DFT results

WC gives In2SbP in P-4m2 (remark: doubtful: it includes the strain energy of another functional's geometry) an E_mix (ref. InP and InSb, both F-43m) of 47.91 meV/atom.